Relaxed structures from a DFT study of Te on Ge's site at the perfect screw dislocation in Ge (Fd-3m)

They can include metastable forms and reference structures, such as a clean host or a free molecule. Learned potentials proposed many of the starting structures, and made any amorphous part.

The defect in the dipole's cell (Ge575Te), relaxed in r2SCAN:
576
Lattice="21.2816 -19.7002 2.0054 20.7081 19.7002 -2.014 0 0 16.0607" pbc="T T T"
Ge 30.164 10.264 -0.982
Ge 27.833 9.483 -0.754
Ge 13.866 6.899 -0.661
Ge 13.87 9.357 -0.73
Ge 16.189 10.194 -0.589
Ge 23.173 10.284 -0.558
Ge 16.189 12.653 -0.564
Ge 25.485 13.592 -0.601
Ge 18.553 6.132 -0.487
Ge 25.518 6.193 -0.542
Ge 20.866 6.979 -0.471
Ge 20.856 9.439 -0.521
Ge 23.166 12.746 -0.514
Ge 18.502 13.499 -0.481
Ge 18.48 15.958 -0.353
Ge 18.585 3.675 -0.338
Ge 20.784 16.817 -0.324
Ge 20.723 19.273 -0.073
Ge 14.191 -0.477 0.05
Ge 16.449 0.376 -0.031
Ge 40.821 0.396 -0.019
Ge 5.838 0.474 0.082
Ge 30.106 0.552 0.332
Ge 36.314 3.699 0.297
Ge 25.756 -3.665 0.408
Ge 14.115 -2.94 0.374
Ge 5.716 2.921 0.367
Ge 28.076 -2.819 0.551
Ge 8.049 3.669 0.624
Ge 11.835 -3.875 0.67
Te 33.882 2.613 0.651
Ge 8.046 6.148 0.728
Ge 11.823 -6.294 0.754
Ge 30.457 -6.976 0.865
Ge 31.333 7.011 0.951
Ge 10.358 9.417 1.005
Ge 31.342 9.464 0.982
Ge 9.467 -6.978 1.095
Ge 10.36 6.95 1.088
Ge 32.773 -6.176 1.214
Ge 12.695 10.189 1.229
Ge 32.769 -3.696 1.308
Ge 28.982 6.288 1.256
Ge 26.672 10.294 1.303
Ge 7.064 -2.773 1.439
Ge 12.754 2.795 1.404
Ge 28.925 3.868 1.372
Ge 15.051 6.102 1.396
Ge 17.364 9.392 1.436
Ge 24.347 9.47 1.433
Ge 26.672 12.761 1.355
Ge 15.015 13.47 1.428
Ge 35.112 -2.98 1.543
Ge 22.039 6.164 1.546
Ge 17.371 6.934 1.492
Ge 24.352 7.011 1.474
Ge 19.679 10.238 1.485
Ge 19.67 12.696 1.522
Ge 21.983 13.542 1.517
Ge 4.75 -3.64 1.56
Ge 26.664 2.92 1.625
Ge 15.072 3.641 1.551
Ge 10.756 -0.568 1.672
Ge 19.758 2.851 1.706
Ge 22.061 3.704 1.689
Ge 21.953 16 1.653
Ge 34.991 -0.539 1.824
Ge 37.299 0.362 1.945
Ge 26.638 0.455 1.923
Ge 17.542 -0.457 2.037
Ge 24.381 -0.402 2
Ge 2.295 0.437 1.977
Ge 12.973 0.368 1.964
Ge 19.844 0.398 1.985
Ge 6.976 -0.339 2.111
Ge 20.054 -16.849 2.256
Ge 22.355 -15.987 2.284
Ge 22.239 -3.701 2.303
Ge 17.596 -2.913 2.278
Ge 24.545 -2.847 2.347
Ge 37.277 2.814 2.343
Ge 22.323 -13.528 2.428
Ge 19.958 -6.998 2.438
Ge 22.272 -6.157 2.447
Ge 15.289 -3.755 2.384
Ge 4.547 3.74 2.381
Ge 17.672 -12.753 2.477
Ge 24.637 -12.686 2.506
Ge 17.654 -10.292 2.53
Ge 24.634 -10.226 2.541
Ge 19.972 -9.456 2.481
Ge 15.301 -6.211 2.526
Ge 15.338 -13.557 2.571
Ge 26.955 -6.923 2.617
Ge 10.625 -2.891 2.616
Ge 12.976 -9.489 2.746
Ge 26.951 -9.381 2.682
Ge 12.987 -7.04 2.748
Ge 29.307 -3.65 2.686
Ge 29.292 -6.125 2.809
Ge 9.203 3.006 2.758
Ge 32.308 3.854 2.814
Ge 32.484 6.257 2.941
Ge 9.105 0.597 3.043
Ge 30.091 0.639 2.979
Ge 30.161 10.29 3.052
Ge 33.979 -7.057 3.221
Ge 8.296 -6.123 3.175
Ge 11.55 6.111 3.167
Ge 8.314 -3.65 3.286
Ge 31.618 -2.882 3.336
Ge 30.069 3.054 3.347
Ge 11.554 3.64 3.313
Ge 27.828 7.035 3.321
Ge 13.864 9.393 3.29
Ge 27.834 9.494 3.298
Ge 13.873 6.928 3.36
Ge 16.191 10.204 3.425
Ge 16.184 12.661 3.447
Ge 25.483 13.578 3.402
Ge 18.547 6.121 3.524
Ge 25.511 6.202 3.484
Ge 20.861 6.97 3.541
Ge 20.854 9.43 3.491
Ge 23.171 10.275 3.455
Ge 23.166 12.734 3.496
Ge 18.497 13.511 3.533
Ge 36.286 -3.772 3.559
Ge 3.547 -2.839 3.627
Ge 16.264 2.813 3.619
Ge 25.51 3.744 3.628
Ge 38.59 -2.917 3.671
Ge 23.216 2.889 3.727
Ge 18.576 3.663 3.673
Ge 18.474 15.972 3.662
Ge 20.78 16.821 3.694
Ge 38.536 -0.456 3.904
Ge 27.966 -0.333 3.883
Ge 33.946 0.412 3.928
Ge 3.383 -0.395 3.974
Ge 21.006 -0.426 4.024
Ge 16.311 0.368 3.99
Ge 23.288 0.435 3.996
Ge 40.839 0.398 3.967
Ge 20.698 19.275 3.967
Ge 13.992 -0.492 4.1
Ge 5.64 0.458 4.061
Ge 23.527 -16.81 4.265
Ge 18.881 -16.03 4.303
Ge 18.765 -3.732 4.303
Ge 21.071 -2.88 4.279
Ge 31.753 -0.56 4.294
Ge 21.153 -12.721 4.447
Ge 18.791 -6.189 4.44
Ge 25.745 -3.641 4.422
Ge 14.114 -2.939 4.389
Ge 5.717 2.921 4.383
Ge 36.023 3.652 4.391
Ge 18.837 -13.569 4.462
Ge 25.808 -13.503 4.516
Ge 21.142 -10.26 4.492
Ge 23.461 -9.418 4.533
Ge 16.476 -7.025 4.521
Ge 23.454 -6.956 4.482
Ge 28.06 -2.773 4.539
Ge 33.679 2.847 4.543
Ge 16.478 -9.483 4.555
Ge 25.773 -6.109 4.578
Ge 11.78 -3.685 4.647
Ge 14.143 -12.773 4.657
Ge 28.129 -12.688 4.691
Ge 14.16 -10.319 4.701
Ge 28.129 -10.231 4.705
Ge 7.995 3.858 4.679
Ge 11.778 -6.162 4.757
Ge 8.002 6.277 4.758
Ge 30.465 -6.986 4.885
Ge 30.458 -9.447 4.96
Ge 31.309 7.05 4.989
Ge 10.364 9.426 5.02
Ge 31.329 9.492 5.027
Ge 9.46 -6.95 5.129
Ge 10.356 6.965 5.095
Ge 32.82 -6.294 5.212
Ge 32.828 -3.871 5.28
Ge 29.01 6.179 5.292
Ge 12.693 10.208 5.271
Ge 26.65 10.324 5.322
Ge 7.076 -2.816 5.422
Ge 28.939 3.701 5.444
Ge 15.05 6.085 5.408
Ge 17.367 9.383 5.444
Ge 26.654 12.778 5.379
Ge 15.015 13.48 5.442
Ge 12.766 2.756 5.451
Ge 17.372 6.924 5.506
Ge 24.34 7.014 5.495
Ge 24.338 9.473 5.454
Ge 19.683 10.235 5.496
Ge 19.677 12.696 5.528
Ge 21.993 13.544 5.526
Ge 4.758 -3.662 5.561
Ge 35.106 -2.926 5.552
Ge 15.082 3.618 5.571
Ge 22.029 6.168 5.563
Ge 9.076 0.549 5.684
Ge 19.747 2.853 5.722
Ge 26.64 2.924 5.665
Ge 22.048 3.71 5.709
Ge 21.968 16.004 5.66
Ge 35.176 -0.452 5.844
Ge 26.819 0.475 5.911
Ge 17.537 -0.459 6.004
Ge 6.86 -0.388 5.974
Ge 24.506 -0.394 6.013
Ge 2.291 0.433 6.043
Ge 19.82 0.399 5.974
Ge 37.441 0.377 5.97
Ge 12.857 0.323 6.129
Ge 20.057 -16.849 6.272
Ge 22.36 -15.996 6.297
Ge 22.246 -3.693 6.323
Ge 17.588 -2.912 6.284
Ge 37.26 2.821 6.314
Ge 22.329 -13.536 6.442
Ge 15.284 -3.759 6.403
Ge 24.557 -2.84 6.374
Ge 4.547 3.738 6.392
Ge 17.657 -12.753 6.494
Ge 24.643 -12.692 6.521
Ge 17.65 -10.293 6.545
Ge 19.968 -9.454 6.5
Ge 19.96 -6.995 6.458
Ge 15.301 -6.214 6.533
Ge 22.276 -6.152 6.466
Ge 15.338 -13.59 6.605
Ge 24.633 -10.234 6.556
Ge 26.95 -6.953 6.624
Ge 9.206 2.872 6.623
Ge 12.969 -9.485 6.734
Ge 26.959 -9.419 6.689
Ge 12.978 -7.027 6.714
Ge 29.27 -3.661 6.671
Ge 32.48 3.649 6.716
Ge 29.273 -6.133 6.816
Ge 10.627 -3.021 6.781
Ge 31.723 -0.607 6.932
Ge 32.51 6.125 6.873
Ge 10.727 -0.612 7.062
Ge 30.15 10.295 7.082
Ge 8.274 -6.115 7.208
Ge 31.624 -3.021 7.208
Ge 11.529 6.105 7.173
Ge 33.975 -7.035 7.283
Ge 8.275 -3.65 7.339
Ge 11.514 3.632 7.295
Ge 27.815 7.048 7.294
Ge 13.871 9.356 7.296
Ge 27.823 9.498 7.288
Ge 30.175 2.892 7.412
Ge 13.867 6.898 7.367
Ge 16.192 10.189 7.429
Ge 16.195 12.644 7.444
Ge 25.484 13.593 7.433
Ge 18.554 6.131 7.545
Ge 25.508 6.2 7.497
Ge 20.856 9.439 7.511
Ge 23.172 10.285 7.475
Ge 23.166 12.746 7.518
Ge 18.505 13.499 7.542
Ge 36.28 -3.76 7.553
Ge 3.572 -2.844 7.631
Ge 16.281 2.822 7.648
Ge 20.866 6.979 7.563
Ge 38.584 -2.915 7.694
Ge 23.203 2.889 7.744
Ge 18.585 3.675 7.698
Ge 25.497 3.744 7.664
Ge 18.486 15.958 7.665
Ge 20.79 16.815 7.698
Ge 33.861 0.334 7.819
Ge 20.734 19.27 7.943
Ge 38.534 -0.46 7.966
Ge 3.528 -0.395 7.993
Ge 20.979 -0.426 8.016
Ge 27.849 -0.387 8.038
Ge 16.451 0.377 8.001
Ge 23.278 0.432 7.968
Ge 40.817 0.401 8.008
Ge 14.193 -0.475 8.082
Ge 5.844 0.47 8.108
Ge 23.523 -16.809 8.29
Ge 18.862 -16.022 8.304
Ge 18.756 -3.729 8.315
Ge 21.061 -2.88 8.291
Ge 30.066 0.556 8.316
Ge 25.75 -3.667 8.439
Ge 14.117 -2.937 8.406
Ge 5.723 2.918 8.394
Ge 36.064 3.621 8.396
Ge 18.84 -13.565 8.468
Ge 25.811 -13.504 8.54
Ge 21.154 -12.722 8.457
Ge 21.143 -10.264 8.504
Ge 23.46 -9.422 8.547
Ge 16.465 -7.03 8.537
Ge 23.451 -6.963 8.497
Ge 18.781 -6.188 8.454
Ge 16.47 -9.49 8.57
Ge 25.771 -6.129 8.59
Ge 28.067 -2.819 8.581
Ge 33.747 2.757 8.552
Ge 14.137 -12.772 8.654
Ge 14.142 -10.303 8.714
Ge 11.837 -3.872 8.703
Ge 8.053 3.668 8.652
Ge 28.124 -12.668 8.757
Ge 28.126 -10.215 8.751
Ge 11.823 -6.29 8.789
Ge 8.047 6.146 8.757
Ge 30.46 -6.976 8.893
Ge 30.462 -9.443 8.975
Ge 31.347 6.97 8.959
Ge 10.358 9.414 9.034
Ge 31.353 9.435 9.012
Ge 9.462 -6.954 9.149
Ge 10.36 6.948 9.117
Ge 32.776 -6.178 9.241
Ge 32.778 -3.7 9.333
Ge 28.99 6.283 9.278
Ge 12.695 10.184 9.257
Ge 26.667 10.299 9.344
Ge 12.752 2.796 9.434
Ge 28.988 3.863 9.375
Ge 15.049 6.103 9.426
Ge 26.669 12.767 9.393
Ge 15.025 13.439 9.437
Ge 7.065 -2.773 9.474
Ge 17.37 6.936 9.522
Ge 24.351 7.015 9.514
Ge 17.361 9.394 9.462
Ge 24.343 9.475 9.471
Ge 19.677 10.239 9.514
Ge 19.668 12.697 9.55
Ge 21.981 13.544 9.546
Ge 4.75 -3.639 9.593
Ge 35.116 -2.961 9.57
Ge 26.707 2.921 9.65
Ge 15.069 3.642 9.582
Ge 22.038 6.165 9.583
Ge 10.756 -0.566 9.705
Ge 19.754 2.852 9.747
Ge 22.056 3.706 9.736
Ge 21.951 16.001 9.682
Ge 35 -0.514 9.833
Ge 24.377 -0.4 10.034
Ge 2.303 0.436 10
Ge 12.973 0.369 9.995
Ge 19.843 0.399 10.02
Ge 37.312 0.364 9.978
Ge 26.635 0.455 9.957
Ge 17.542 -0.457 10.071
Ge 6.976 -0.339 10.143
Ge 20.042 -16.844 10.275
Ge 22.348 -15.986 10.308
Ge 22.236 -3.702 10.334
Ge 17.595 -2.914 10.31
Ge 37.271 2.816 10.337
Ge 15.288 -3.757 10.415
Ge 24.542 -2.848 10.378
Ge 4.553 3.74 10.404
Ge 22.322 -13.529 10.456
Ge 17.653 -12.768 10.503
Ge 24.636 -12.688 10.535
Ge 19.965 -9.463 10.512
Ge 19.954 -7.003 10.469
Ge 22.269 -6.16 10.478
Ge 15.332 -13.611 10.599
Ge 17.646 -10.306 10.558
Ge 24.633 -10.228 10.57
Ge 26.954 -6.927 10.646
Ge 15.3 -6.214 10.556
Ge 10.623 -2.89 10.649
Ge 26.95 -9.385 10.711
Ge 29.306 -3.66 10.712
Ge 32.561 3.622 10.734
Ge 12.98 -9.496 10.776
Ge 12.987 -7.046 10.78
Ge 29.291 -6.133 10.837
Ge 9.202 3.007 10.789
Ge 32.546 6.096 10.883
Ge 30.098 0.596 10.956
Ge 9.104 0.598 11.075
Ge 30.176 10.259 11.082
Ge 33.981 -7.065 11.247
Ge 8.291 -6.113 11.222
Ge 11.548 6.111 11.198
Ge 8.312 -3.642 11.329
Ge 30.206 3.002 11.293
Ge 11.552 3.641 11.344
Ge 13.862 9.393 11.321
Ge 27.841 9.482 11.327
Ge 31.621 -2.908 11.36
Ge 13.871 6.928 11.391
Ge 27.846 7.02 11.352
Ge 25.477 13.582 11.436
Ge 36.31 -3.817 11.547
Ge 25.524 6.199 11.516
Ge 20.849 9.433 11.523
Ge 16.19 10.201 11.454
Ge 23.165 10.279 11.489
Ge 16.185 12.656 11.474
Ge 23.161 12.738 11.529
Ge 18.543 6.126 11.557
Ge 20.858 6.974 11.573
Ge 18.496 13.507 11.564
Ge 38.602 -2.93 11.693
Ge 3.545 -2.838 11.658
Ge 16.257 2.814 11.651
Ge 18.567 3.666 11.708
Ge 25.552 3.741 11.657
Ge 18.476 15.966 11.692
Ge 20.779 16.82 11.724
Ge 23.243 2.89 11.759
Ge 38.57 -0.469 11.913
Ge 27.975 -0.345 11.905
Ge 3.382 -0.394 12.003
Ge 33.99 0.323 11.964
Ge 16.309 0.368 12.022
Ge 23.294 0.435 12.033
Ge 40.864 0.392 11.987
Ge 20.703 19.274 11.998
Ge 13.99 -0.493 12.131
Ge 21.01 -0.425 12.059
Ge 5.639 0.46 12.091
Ge 23.534 -16.81 12.283
Ge 18.874 -16.032 12.322
Ge 18.766 -3.734 12.334
Ge 21.072 -2.88 12.311
Ge 31.761 -0.587 12.292
Ge 25.744 -3.646 12.45
Ge 14.112 -2.941 12.42
Ge 5.714 2.922 12.412
Ge 36.086 3.64 12.405
Ge 18.835 -13.571 12.484
Ge 25.809 -13.505 12.544
Ge 21.15 -12.723 12.475
Ge 21.141 -10.262 12.52
Ge 23.453 -6.958 12.511
Ge 18.79 -6.192 12.47
Ge 16.478 -9.492 12.584
Ge 23.46 -9.42 12.562
Ge 16.475 -7.032 12.551
Ge 25.773 -6.113 12.607
Ge 28.061 -2.784 12.564
Ge 33.801 2.73 12.614
Ge 14.16 -12.79 12.66
Ge 28.129 -12.69 12.72
Ge 14.162 -10.333 12.73
Ge 28.128 -10.234 12.735
Ge 11.779 -3.688 12.677
Ge 7.992 3.858 12.71
Ge 11.778 -6.167 12.786
Ge 8 6.277 12.789
Ge 30.463 -6.995 12.914
Ge 30.456 -9.454 12.989
Ge 31.369 6.929 12.979
Ge 31.36 9.406 13.028
Ge 10.355 6.964 13.127
Ge 10.362 9.424 13.052
Ge 9.465 -6.97 13.16
Ge 32.818 -6.311 13.241
Ge 32.829 -3.893 13.307
Ge 29.044 6.148 13.312
Ge 12.691 10.204 13.305
Ge 26.654 10.317 13.349
Ge 29.066 3.668 13.445
Ge 15.048 6.086 13.44
Ge 26.654 12.773 13.406
Ge 7.069 -2.807 13.456
Ge 12.761 2.757 13.482
Ge 17.368 6.93 13.539
Ge 24.345 7.011 13.522
Ge 17.361 9.391 13.48
Ge 24.34 9.471 13.48
Ge 19.679 10.237 13.529
Ge 15.02 13.458 13.48
Ge 4.753 -3.658 13.594
Ge 35.146 -3.047 13.55
Ge 15.076 3.619 13.602
Ge 22.031 6.168 13.591
Ge 19.672 12.697 13.563
Ge 21.987 13.547 13.56
Ge 9.072 0.55 13.716
Ge 19.749 2.854 13.747
Ge 26.725 2.917 13.675
Ge 22.053 3.71 13.731
Ge 21.961 16.007 13.695
Ge 35.277 -0.617 13.779
Ge 26.849 0.468 13.943
Ge 17.536 -0.46 14.034
Ge 6.854 -0.382 14.009
Ge 24.525 -0.392 14.045
Ge 37.485 0.34 13.983
Ge 19.819 0.399 14.004
Ge 2.293 0.434 14.074
Ge 12.854 0.323 14.159
Ge 20.082 -16.854 14.273
Ge 22.376 -15.995 14.313
Ge 17.588 -2.915 14.315
Ge 37.359 2.799 14.278
Ge 15.283 -3.763 14.433
Ge 22.251 -3.691 14.353
Ge 24.564 -2.839 14.404
Ge 4.545 3.739 14.422
Ge 22.33 -13.536 14.468
Ge 17.66 -12.757 14.52
Ge 24.644 -12.693 14.55
Ge 19.97 -9.455 14.529
Ge 19.962 -6.996 14.488
Ge 22.278 -6.151 14.495
Ge 15.342 -13.599 14.624
Ge 17.652 -10.296 14.576
Ge 24.633 -10.235 14.584
Ge 15.3 -6.221 14.563
Ge 26.958 -9.422 14.719
Ge 12.976 -7.035 14.742
Ge 26.948 -6.958 14.654
Ge 29.267 -3.674 14.696
Ge 9.202 2.873 14.656
Ge 32.474 3.624 14.732
Ge 12.976 -9.496 14.758
Ge 29.27 -6.143 14.846
Ge 10.625 -3.021 14.81
Ge 31.711 -0.625 14.925
Ge 32.535 6.115 14.96
Ge 10.725 -0.612 15.092
Ge 8.274 -6.12 15.23
Ge 31.62 -3.035 15.231
Ge 11.528 6.105 15.205
Ge 33.973 -7.039 15.317
Ge 11.511 3.632 15.328
Ge 27.831 7.031 15.312
Ge 8.273 -3.652 15.364
Ge 30.183 2.892 15.526
Ge 36.29 -3.792 15.595
Ge 38.587 -2.927 15.728
Ge 3.565 -2.841 15.665
Ge 33.965 0.065 15.703
Ge 16.28 2.822 15.675
Ge 25.523 3.736 15.663
Ge 23.22 2.888 15.755
Ge 38.542 -0.473 16.005
Ge 3.522 -0.392 16.029
Ge 20.984 -0.426 16.043
Ge 23.285 0.431 15.993
Ge 27.882 -0.384 16.076
Ge 23.522 -16.808 16.318
Ge 18.932 -16.023 16.318
Ge 18.758 -3.728 16.345
Ge 21.065 -2.879 16.32
Ge 18.846 -13.565 16.495
Ge 21.159 -12.72 16.486
Ge 21.146 -10.261 16.533
Ge 23.454 -6.962 16.527
Ge 18.783 -6.187 16.484
Ge 25.81 -13.503 16.57
Ge 16.475 -9.488 16.601
Ge 23.463 -9.421 16.576
Ge 16.467 -7.029 16.568
Ge 25.774 -6.127 16.62
Ge 14.146 -12.763 16.673
Ge 14.145 -10.295 16.746
Ge 28.123 -12.667 16.788
Ge 28.124 -10.215 16.782
Ge 30.461 -9.443 17.007
